Calculated properties

isolated system of one neutral helium atom and one neutral tantalum atom, lowest electronic state found
functional: scalar-relativistic r2SCAN
highest occupied orbital energy (2.4 Å apart): -4.45 eV
highest occupied orbital energy (2.6 Å apart): -4.51 eV
highest occupied orbital energy (2.8 Å apart): -4.57 eV
highest occupied orbital energy (3 Å apart): -4.61 eV
highest occupied orbital energy (3.25 Å apart): -4.65 eV

MgO in Fm-3m, interstitial Al, charge +3, no free-carrier scattering
functional: PBEsol (partly with r2SCAN force constants) + T-matrix and Boltzmann transport
remark: the same calculation in r2SCAN missed its lab check on dopants that give free carriers; the defect's scattering is probably a little low
threshold defect concentration (lowering the lattice thermal conductivity at 300 K by 10%): 1.1e+19 cm⁻³
threshold defect concentration (lowering the lattice thermal conductivity at 300 K by 50%): 1.4e+20 cm⁻³

gas-phase dissociative ionization e⁻ + SiH2(thf) → SiH2⁺ + THF + 2 e⁻, thf: tetrahydrofuran
functional: r2SCAN-D4//ωB97X-D3(BJ)
remark: not checked against measurements
thermochemical threshold energy at 0 K: 9.90 eV

gaseous Nb(OH)3, name: trihydroxoniobium
functional: r2SCAN-D4//ωB97X-D3(BJ)
remark: not checked against measurements; a ground state's spin is unsure
vertical ionization energy: 6.04 eV
adiabatic ionization energy: 6.00 eV
adiabatic electron affinity: 0.57 eV

gaseous triethoxyphosphine (P(OEt)3), O atom (bonded to C and P; one of 3 alike), isolated molecule
functional: PBEsol ΔSCF on r2SCAN+rVV10 geometries
core-level O 1s binding energy (from the vacuum level, calibrated to one measured line): 537.83 eV
core-level O 1s binding-energy shift (relative to O bonded to 2 H in gaseous H2O): -2.07 eV

dried non-crystalline SiO2 featuring exposed, strained Si sites and free OH groups at an areal density of 1.4 nm⁻², reaction Si3H8 → SiH(SiH3)2* + H* (opening one of the surface's Si-O bonds), 1.45 nm² cell, gas at 10 Pa
functional: transition-state theory on HSE06-D3(BJ)//r2SCAN+rVV10
remark: r2SCAN+rVV10 missed its lab check on sticking probabilities; one patch of a glass that a learned potential made; the slab has a lower form
Arrhenius activation energy of the reaction from the adsorbed state (250 °C): 0.50 eV
log10 of the rate constant of the reaction from the adsorbed state in s⁻¹ (250 °C): 6.8
log10 of the reverse rate constant in s⁻¹ (250 °C): -3.9
log10 of the forward rate per site in s⁻¹, ignoring the reverse reaction (250 °C): 0.1

monoclinic ZrO2, Si substitutional on Zr adjacent to an O interstitial, in its lowest form at each charge
functional: HSE06
remark: not checked against measurements
relaxation volume (charge 0): -0.9 Å³
slope of the formation energy with tensile biaxial strain in the (001) plane (charge 0): 27 meV/%
slope of the formation energy with tensile strain under uniaxial stress along [100] (charge 0): -6 meV/%

gas-phase dissociative electron attachment e⁻ + Cu(NEtMe) → Cu + NEtMe⁻
functional: PBE0-D3(BJ)//ωB97X-D3(BJ)
remark: not checked against measurements
thermochemical threshold energy at 0 K: 1.24 eV

(2×1)-reconstructed Si(100) surface with each dimer atom capped by a single F, etch step (*Si)SiF3 + Cl2(g) → *SiCl + SiClF3(g) (Cl2 breaking the last Si-Si back bond; once the site has reacted with 2 F2), 1.18 nm² cell
functional: r2SCAN+rVV10
remark: its k-points omit Γ, so the gap may be too wide; may include the relief of strain in an etched pit
highest occupied level of the slab (after the step, with any gaseous product gone, relative to vacuum): -6.79 eV
lowest unoccupied level of the slab (after the step, with any gaseous product gone, relative to vacuum): -5.22 eV

bare (111)-oriented iridium surface, C atom (in C10H8Ru; bonded to 2 C and Ru, and to Ir of the surface; one of 2 alike) of reacted RuCp2 (split into C10H8Ru (on Ir) and 2 × H (on Ir)), coverage 0.98 per nm²
functional: RPBE ΔSCF on r2SCAN+rVV10 geometries
remark: its lab check passed, but had no case like this; other products may be lower
core-level C 1s binding energy (from the Fermi level, calibrated to one measured line): 284.33 eV

reaction Mo(C2H4)(CO)2(g) → Mo(CO)2(g) + C2H4(g)
functional: CCSD(T)//ωB97X-D3(BJ)
remark: not checked against measurements; some of this molecule's thresholds have a large triples correction; a ground state's spin is unsure
bond dissociation energy at 0 K: 1.98 eV

3-hexyne adsorbed on Ru(0001), with a quarter layer of O in hcp hollows (2×2), coverage 0.99 per nm², intact
functional: rev-vdW-DF2
remark: not checked against measurements
adsorption energy (negative if bound): -2.94 eV

substitutional Ti on an In site near the amorphous HfO2/amorphous In2O3 interface, 3.0 Å into the amorphous In2O3 from interface 1
functional: HISS
remark: one site in one model; the same calculation in HSE06 missed its lab check
transition level above valence band of amorphous In2O3 (+3/+1): 1.91 eV

Cl-doped 2H-WS2 (P63/mmc) with 2.08% of S sites substituted (7.7×10²⁰ cm⁻³), bulk layered crystal, periodic array of neutral dopants, at the undoped r2SCAN+rVV10 lattice, no spin-orbit coupling
functional: r2SCAN on r2SCAN+rVV10 geometries
remark: not checked against measurements
dopant scattering potential for electrons (rms matrix element times cell volume, between states 0.66 Å⁻¹ apart and 0.00 eV from the band edge): 45 eV Å³

gas-phase reaction SeBr2 + NH3 → SeBr(NH2) + HBr
functional: PBE0-D3(BJ)
remark: not checked against measurements
reaction enthalpy at 298 K: 30.1 kJ/mol
reaction entropy at 298 K and 1 bar: -4 J/(mol K)

the reaction CH3C(O)2CHC(CH3)O* → CH3C(CH)O* + CH3C(O)O* on Cu(111)
functional: optB88-vdW//rev-vdW-DF2
remark: the same calculation in rev-vdW-DF2 missed its lab check
activation barrier from the adsorbed reactant: 0.49 eV

Si0.5Ge0.5(100) (2×1) reconstruction with one F on each atom of the dimers, etch step (*Ge)2(*SiF)GeF + HF(g) → (*Ge)2GeF2 + *SiHF (HF breaking the Ge-Si dimer bond), 1.22 nm² cell
functional: r2SCAN+rVV10
remark: one random arrangement of the alloy
length of the new Ge-F bond in the product: 1.73 Å
length of the new Si-H bond in the product: 1.48 Å

amorphous GaZnO_x (Ga/Zn = 5/1), O atom (bonded to 3 Ga; 3.74 Å from the defect) at interstitial H (charge -1; as a hydroxyl; nearest metals Ga at 2.4 Å, Ga at 2.6 Å, Ga at 2.6 Å, Ga at 2.8 Å and Zn at 2.8 Å)
functional: HSE06 on r2SCAN geometries
remark: such values missed their lab check; a learned potential made the glass; it may ionize in a larger cell; metals trap two of the electrons, and in HSE06 such forms are almost never as stable as charge +1; includes a lasting rearrangement of the glass
quadrupole coupling C_Q of ¹⁷O: 6.50 MHz

amorphous mixed oxide of indium, gallium and zinc in the atomic proportions 2:1:1, Ga atom (neighbours O at 1.86, 1.87, 1.91, 1.92 and 2.18 Å; nearest metal Zn at 2.85 Å; 2.5 Å from the defect) at interstitial H (charge +1; as a hydroxyl; nearest metals Zn at 2.4 Å, Ga at 2.5 Å, In at 2.6 Å, In at 2.7 Å and In at 2.7 Å)
functional: HSE06 ΔSCF on r2SCAN geometries
remark: not checked against measurements; a learned potential made the glass; without the cell's charged background, about 0.2 eV higher per unit of positive charge
core-level Ga 2p binding-energy shift (relative to its element's mean in the defect-free film): 0.08 eV

decomposition of the NH adsorbate to H and N adatoms on mixed Al/Ni-terminated NiAl(110)
functional: harmonic transition-state theory on optB88-vdW//rev-vdW-DF2
remark: the same calculation in rev-vdW-DF2 missed its lab check on barriers
log10 of the forward rate constant in s⁻¹ (200 °C): -4.4
log10 of the forward rate constant in s⁻¹ (300 °C): -1.2
log10 of the forward rate constant in s⁻¹ (400 °C): 1.0
log10 of the backward rate constant in s⁻¹ (300 °C, per site at unit coverages): 1.7

MoCl3(ads) on Mo(111)
functional: rev-vdW-DF2
remark: this method missed its lab check; some starts fell apart, so it may be short-lived
adsorption energy (negative if bound): -7.20 eV
formation energy (against Mo(s), HCl(g) and H2(g)): -6.11 eV

Mg-doped wurtzite ZnO with Mg on 50% of cation sites, confined to alternate (0001) planes, stress-free, Zn24Mg24O48 cell, uniform polarization reversal through the layered hexagonal structure
functional: LDA
remark: not checked against measurements
switching barrier: 31.7 meV per formula unit
energy of the reversed state relative to the start, with the dopants left in place: 0.1 meV per formula unit

an isolated pair of neutral Ru atoms, lowest electronic state found, spin-unrestricted
functional: scalar-relativistic CCSD(T)
remark: unlike r2SCAN's
net number of unpaired spins (0.7 Å apart): 4
net number of unpaired spins (2 Å apart): 0.00

gaseous SnMeBr, name: bromo(methyl)tin
functional: CCSD(T)//ωB97X-D3(BJ)
remark: not checked against measurements
vertical ionization energy: 8.76 eV
adiabatic ionization energy: 8.50 eV
vertical electron affinity: 1.11 eV
adiabatic electron affinity: 1.28 eV
anion vertical detachment energy: 1.36 eV

layered hexagonal (held flat) Ga0.75Sc0.25N with Gd on 16.7% of the cation sites, stress-free, one quasi-random Ga28Sc12Gd8N48 cell
functional: r2SCAN+rVV10
volume per cation site: 25.35 Å³
c/a ratio: 1.324

TaN in P-6m2, C bound to the Ta vacancy, C next to 1 N, host N displaced off the lattice sites, including the vacancy's formation, C taken from CH4 with release of H2, removed Ta referred to the pure element
functional: r2SCAN
remark: not checked against measurements
solution energy (without zero-point energy): 8.02 eV
solution energy (with zero-point energy): 7.49 eV

second intermediate in the aqueous cleavage of the Si-H bond of Si(SiH3)(PH2)(OH)-H (a cluster model of silicon with phosphorus) by OH⁻, 3 further explicit waters, etchant at 1 mol/L, associative path; at this point: with the bond broken and a new group on the center
functional: B3LYP-D4/C-PCM
Si-H distance (bond to the leaving group): 3.457 Å

wurtzite GaN, Ca substitutional on Ga adjacent to a Li substitutional on Ga, charge -2, Cs symmetry, local vibrational mode: the 2nd highest of 5 found about its light atoms, mainly a stretch of N-Li, in a phonon gap
functional: r2SCAN
remark: its lab check passed, but had no case like this; the defect has a further local mode, which wasn't calculated; further local modes may be missing
isotope shift of the harmonic wavenumber (⁶Li in place of ⁷Li at the defect's Li): 12.7 cm-1
isotope shift of the harmonic wavenumber (¹⁵N in place of ¹⁴N at an N 2.04 Å from the defect's Li): -7.0 cm-1

gaseous SbS2, name: antimony disulfide
functional: B2GP-PLYP-D3(BJ)//ωB97X-D3(BJ)
remark: not checked against measurements
vertical ionization energy: 9.23 eV
adiabatic ionization energy (the cation is rearranged): 7.47 eV
vertical electron affinity: 3.09 eV
adiabatic electron affinity: 3.36 eV
anion vertical detachment energy: 3.52 eV

amorphous mixed oxide of indium, gallium and zinc in the atomic proportions 3:1:2, O atom (neighbours Zn at 1.99 Å (which has 4 O), Zn at 2.01 Å (5 O), In at 2.08 Å (6 O), Zn at 2.10 Å (5 O); H at 2.04 Å; 2.04 Å from the defect) at interstitial H (charge 0; as H on metal; nearest metals Zn at 1.7 Å, Zn at 1.9 Å, Zn at 2.7 Å, In at 3.0 Å and Zn at 3.1 Å)
functional: LAK on r2SCAN geometries
remark: a learned potential made the glass; the structure isn't a minimum in HSE06; this form is never the stable one in HSE06
isotropic ¹⁷O hyperfine coupling: -81.0 MHz
principal ¹⁷O hyperfine value (smallest in size): -60.0 MHz
principal ¹⁷O hyperfine value (middle in size): -61.0 MHz
principal ¹⁷O hyperfine value (largest in size): -121 MHz

CH2C(CH2)NH adsorbed on Si-terminated NiSi2(111)
functional: optB88-vdW//rev-vdW-DF2
remark: the same calculation in rev-vdW-DF2 missed its lab check
formation energy (against CH4(g), NH3(g) and H2(g)): 2.05 eV

gaseous TaClBr⁻, triplet, anion of: bromochlorotantalum
functional: ωB97M-V//ωB97X-D3(BJ)
remark: the singlet is spin-contaminated, so the true gap is probably about twice this; a ground state's spin is unsure
electronic energy of the singlet relative to the triplet: 0.32 eV